With r2SCAN+rVV10, we obtain for HoTl2RbBr6 (space group #146) (remark: 4f levels left out) a calculated band gap with spin-orbit coupling of 3.83 eV and a calculated least direct gap with spin-orbit coupling of 3.91 eV. Calculations on O vacancy in amorphous Nb2O5 (mean over sites) with HSE06 hybrid DFT (remark: this method failed its lab check; a learned potential made the glass; only 1 of 6 sites gave a value) yield an effective correlation energy U (charge 0) of 0.40 eV. With r2SCAN with HSE06 band edges, we obtain for La on Ba's site in Ba3Al(BO3)3 (space group R-3) (in the growth that favours it most) (remark: further charges may be stable) a formation energy with Fermi level at valence band top (charge +1) of -2.94 eV. With r2SCAN with spin–orbit coupling, we obtain for positive charge carriers (holes) in Al3YC3 (space group #194) (remark: The undoped crystal's own electrons and holes change the coefficient by 10 μV/K or more up to 10¹⁸ per cm³ at 300 K, up to 10¹⁹ at 600 K and up to 10²⁰ at 900 K, and the second set's often at heavier doping and lower temperature too. Those values, of which some even have their sign reversed, hang on the gap, and on giving electrons and holes the same relaxation time. r2SCAN usually makes a gap too narrow. HSE06 gives these bands a gap of 0.60 eV) a Seebeck coefficient at 900 K (doping 1e+19 per cm³) of -20 μV/K. With r2SCAN with spin–orbit coupling, we obtain for Al5Fe2Ta (space group #139) an orbital moments (spins along [110], Ta) of -0.006 μB, an orbital moments (spins along [110], Fe) of 0.052 μB and an orbital moments (spins along [1 −1 0], Fe) of 0.059 μB. With r2SCAN meta-GGA, we obtain for MnIn12 (space group Im-3) an energy above hull of 24 meV/atom. With HSE06 with spin–orbit coupling, we obtain for holes in marcasite-type FeSe2 (space group Pnnm) a Seebeck coefficient at 900 K (doping 1e+18 per cm³) of 619 μV/K, a Seebeck coefficient at 900 K (doping 1e+19 per cm³) of 421 μV/K, a Seebeck coefficient at 900 K (doping 1e+20 per cm³) of 231 μV/K and a Seebeck coefficient at 900 K (doping 1e+21 per cm³) of 89 μV/K. With HSE06 with spin–orbit coupling, we obtain for electrons in the conduction band of MgP4O11 (space group #14) a Seebeck coefficient at 300 K (doping 1e+18 per cm³) of -418 μV/K, a Seebeck coefficient at 300 K (doping 1e+19 per cm³) of -226 μV/K and a Seebeck coefficient at 300 K (doping 1e+20 per cm³) of -75 μV/K. Calculations on CuAlOSe (space group P4/nmm) with r2SCAN with spin–orbit coupling (remark: The undoped crystal's own electrons and holes change the coefficient by 10 μV/K or more up to 10²¹ per cm³ at 300 K, up to 10²¹ at 600 K and up to 10²¹ at 900 K, and the second set's often at heavier doping and lower temperature too. Those values hang on the overlap, and on giving electrons and holes the same relaxation time. r2SCAN can close a real gap. HSE06 gives these bands no gap) yield a undoped Seebeck coefficient with scattering by density of states (300 K) of 7 μV/K. With r2SCAN meta-GGA, we obtain for AlCa2 (space group #139) a resistivity times mean free path along worst axis of 41.1 ×10⁻¹⁶ Ω m². With r2SCAN with spin–orbit coupling, we obtain for Cu2P7 (space group C2/m) (remark: The undoped crystal's own electrons and holes change the coefficient by 10 μV/K or more up to 10¹⁸ per cm³ at 900 K, and the second set's often at heavier doping and lower temperature too. Those values hang on the gap, and on giving electrons and holes the same relaxation time. r2SCAN usually makes a gap too narrow) a undoped Seebeck coefficient (900 K) of 38 μV/K. With r2SCAN with HSE06 band edges, we obtain for Nb_Zr in ZrPO4F (space group #15) (under the most favorable growth conditions for the defect) a formation energy with Fermi level at valence band top (charge +1) of -2.95 eV, a formation energy with Fermi level at valence band top (charge 0) of 0.80 eV, a formation energy with Fermi level at valence band top (charge -1) of 5.75 eV, a formation energy with Fermi level at valence band top (charge -2) of 12.03 eV and a formation energy with Fermi level at valence band top (charge -3) of 18.80 eV. With HSE06 with spin–orbit coupling, we obtain for PbBaO3 (space group #74) a undoped Seebeck coefficient (c, 300 K) of -138 μV/K, a undoped Seebeck coefficient (c, 600 K) of -89 μV/K and a undoped Seebeck coefficient (c, 900 K) of -78 μV/K. Calculations on 193Ir Mössbauer spectroscopy of Cu2IrLa8 (space group #12) with r2SCAN meta-GGA yield a quadrupole splitting (Ir) of -1.60 mm/s, a field gradient Vzz (Ir) of -9.85 ×10²¹ V/m² and a field gradient's asymmetry (Ir) of 0.56. Calculations on the SiO2/Hf3Nb interface with r2SCAN meta-GGA (remark: a learned potential made the glass; the effective work function missed its lab check) yield a unrelaxed work of separation of 2.613 J/m². Calculations on Ba3Si4P6 (space group P21/m) with r2SCAN with spin–orbit coupling (remark: The undoped crystal's own electrons and holes change the coefficient by 10 μV/K or more up to 10¹⁹ per cm³ at 900 K, and the second set's often at heavier doping and lower temperature too. Those values hang on the gap, and on giving electrons and holes the same relaxation time. r2SCAN usually makes a gap too narrow. HSE06 gives these bands a gap of 1.08 eV) yield a undoped Seebeck coefficient (300 K) of -210 μV/K. With r2SCAN with spin–orbit coupling, we obtain for Cr6MoV5 (space group #65) an orbital moments (spins along c, Mo) of -0.009 μB and an orbital moments (spins along a, Mo) of -0.009 μB. Calculations on Ir3VZr2 (space group #194) with r2SCAN meta-GGA yield a field gradient Vzz (Ir) of -17.4 ×10²¹ V/m², a field gradient's asymmetry (Ir) of 0.22, a quadrupole coupling size (Ir) of 344 MHz and a highest NQR line (Ir) of 173 MHz. Calculations on Ni_Te in CaTe2O5 (space group #14) (4e site at (0.35, 0.14, 0.49), most favorable growth conditions for the defect) with r2SCAN with HSE06 band edges yield a formation energy with Fermi level at valence band top (charge +2) of 0.10 eV. With r2SCAN+U, we obtain for IrPdMnO6 (space group #163) a states at Fermi level with spin-orbit coupling of 0.15 per eV per atom. Calculations on K5Te3 (space group I4/m) with r2SCAN with spin–orbit coupling (remark: The undoped crystal's own electrons and holes change the coefficient by 10 μV/K or more up to 10¹⁹ per cm³ at 300 K, up to 10²¹ at 600 K and up to 10²¹ at 900 K, and the second set's often at heavier doping and lower temperature too. Those values, of which some even have their sign reversed, hang on the gap, and on giving electrons and holes the same relaxation time. r2SCAN usually makes a gap too narrow. HSE06 gives these bands a gap of 0.74 eV; The holes are so heavy that they may hop rather than move in bands, which the calculation assumes) yield a undoped conductivity over relaxation time (a, 900 K) of 0.089 ×10¹⁸ per Ω m s. With r2SCAN meta-GGA, we obtain for 197Au Mössbauer spectroscopy of AuY2Ge2 (space group #12) a quadrupole splitting (Au) of 1.30 mm/s, a field gradient Vzz (Au) of 12.2 ×10²¹ V/m² and a field gradient's asymmetry (Au) of 0.20. Calculations on TaPdF6 (space group #139) with r2SCAN meta-GGA yield a magnetic moment of 0.00 μB/atom. Calculations on tetragonal ZnSnP2(110) on a cubic SiGe(110) substrate with r2SCAN+rVV10 with dielectric-dependent hybrid r2SCAN band edges (remark: not checked against measurements) yield a conduction offset (film less substrate) of 0.18 eV. With HSE06 with spin–orbit coupling, we obtain for positive charge carriers (holes) in Zn2SiO4-II (remark: The holes are so heavy that they may hop rather than move in bands, which the calculation assumes) a Seebeck coefficient at 300 K (doping 1e+18 per cm³) of 813 μV/K, a Seebeck coefficient at 300 K (doping 1e+19 per cm³) of 614 μV/K, a Seebeck coefficient at 300 K (doping 1e+20 per cm³) of 416 μV/K and a Seebeck coefficient at 300 K (doping 1e+21 per cm³) of 220 μV/K. With r2SCAN meta-GGA, we obtain for Ti3FeTe6 (space group #148) a Curie temperature of 232 K, a mean field temperature of 269 K, a Curie Weiss temperature of 269 K and a magnon bandwidth of 92 meV. Calculations on C_O in bixbyite Sc2O3 with r2SCAN with HSE06 band edges yield a transition level above valence band (+4/+2) of 2.58 eV and a transition level below conduction band (+4/+2) of 3.11 eV. With r2SCAN meta-GGA, we obtain for chalcopyrite BeSiN2 (space group I-42d) (remark: signs depend on the cell's orientation) an ions' part of the Pockels coefficient (r41) of 0.52 pm/V and an ions' part of the Pockels coefficient (r63) of 0.52 pm/V. Calculations on electrons in the conduction band of marcasite FeTe2 with HSE06 with spin–orbit coupling yield a highest power factor over relaxation time (300 K) of 31 ×10¹⁰ W/(m K² s), a highest power factor over relaxation time (600 K) of 75 ×10¹⁰ W/(m K² s) and a highest power factor over relaxation time (900 K) of 95 ×10¹⁰ W/(m K² s). Calculations on Ag_i in non-crystalline Sn33.33O66.67 (at.%) (arithmetic mean over sites) with r2SCAN meta-GGA (remark: the same calculation in HSE06 failed its lab check; a learned potential made the glass) yield a transition level above valence band (+3/+2) of 0.37 eV and a transition level above valence band (+3/+1) of 0.44 eV. With r2SCAN+U, we obtain for CePO4 (space group P6222) a rms displacement along one axis at 298 K (Ce) of 0.075 Å, a rms displacement along one axis at 298 K (P) of 0.078 Å and a rms displacement along one axis at 298 K (O) of 0.103 Å. With r2SCAN+rVV10, we obtain for an orthorhombic AlGaN2(010) [wurtzite (10-10)]/post-perovskite CaPtO3(001) stack a work of separation of 3.69 J/m² and an interface dipole of -1.26 eV.